Computed values

At the PBEsol+DMFT level, Hf2MoSi2 (space group No. 127) shows a largest paramagnetic-state d-shell local moment at long times of 0.071 μB, a maximum instantaneous local moment of a d shell of 1.724 μB and a quasiparticle mass renormalisation of 1.055.

At the PBEsol+DMFT level, Ni substituting for Cd in Ag2CdSiS4 (space group Pmn21) (1 in 4) shows a largest paramagnetic-state d-shell local moment at long times of 0.863 μB and a maximum instantaneous local moment of a d shell of 1.024 μB.

At the PBEsol+DMFT level, ZnVO3 (space group Pnma) shows a largest paramagnetic-state d-shell local moment at long times of 0.849 μB, a maximum instantaneous local moment of a d shell of 1.567 μB and a quasiparticle mass renormalisation of 3.425.

At the PBEsol+DMFT level, a neutral Se vacancy (site 3 of 4) in W2CrSe4Te2 (space group P3m1) (36-atom cell) shows a largest paramagnetic-state d-shell local moment at long times of 1.549 μB and a maximum instantaneous local moment of a d shell of 2.615 μB.

According to PBEsol+DMFT, neutral W(V) (5-fold site) in W2V2S5Te3 (space group No. 6) (24-atom cell) has a largest paramagnetic-state d-shell local moment at long times of 0.417 μB and a maximum instantaneous local moment of a d shell of 1.877 μB.

According to PBEsol+DMFT, MnFeCo3Pd3 (space group C2/m) has a largest paramagnetic-state d-shell local moment at long times of 3.680 μB and a maximum instantaneous local moment of a d shell of 3.805 μB.

At the PBEsol+DMFT level, ScCoGa3 (space group Pm-3m) shows a largest paramagnetic-state d-shell local moment at long times of 0.217 μB and a maximum instantaneous local moment of a d shell of 1.410 μB.

At the PBEsol+DMFT level, O(F) (next to 1 Au) in CuAuF5 (space group No. 15) (1 in 20) shows a largest paramagnetic-state d-shell local moment at long times of 0.975 μB and a maximum instantaneous local moment of a d shell of 1.010 μB.

According to PBEsol+DMFT, Fe substituting for Co in MnCoSn4 (space group C2/m) (1 in 4) has a largest paramagnetic-state d-shell local moment at long times of 3.489 μB and a maximum instantaneous local moment of a d shell of 3.631 μB.

According to PBEsol+DMFT, Cu(V) in α-V2O5 (space group No. 59) (1 in 8) has a largest paramagnetic-state d-shell local moment at long times of 1.499 μB and a maximum instantaneous local moment of a d shell of 1.620 μB.

At the PBEsol+DMFT level, Fe4Pt3Ni7 (space group No. 123) shows a largest paramagnetic-state d-shell local moment at long times of 2.410 μB and a maximum instantaneous local moment of a d shell of 2.698 μB.

According to PBEsol+DMFT, SrNi4SbAs2 (space group No. 123) has a largest paramagnetic-state d-shell local moment at long times of 0.106 μB and a maximum instantaneous local moment of a d shell of 0.996 μB.

According to PBEsol+DMFT, Ti(Hf) in CrHfCN (space group No. 123) (1 in 8) has a largest paramagnetic-state d-shell local moment at long times of 2.742 μB and a maximum instantaneous local moment of a d shell of 3.045 μB.

According to PBEsol+DMFT, Nb(Ga) in TlSe-type In0.5Ga0.5Te (space group No. 140) (1 in 8) has a largest paramagnetic-state d-shell local moment at long times of 1.585 μB and a maximum instantaneous local moment of a d shell of 2.185 μB.

At the PBEsol+DMFT level, neutral As(Co) in LaCoAs2 (space group No. 129) (32-atom cell) shows a largest paramagnetic-state d-shell local moment at long times of 0.500 μB and a maximum instantaneous local moment of a d shell of 1.488 μB.

According to PBEsol+DMFT, Ni substituting for Fe in FeSO4F (space group C2/c) (1 in 4) (remark: not the ground state) has a largest paramagnetic-state d-shell local moment at long times of 4.734 μB and a maximum instantaneous local moment of a d shell of 4.759 μB.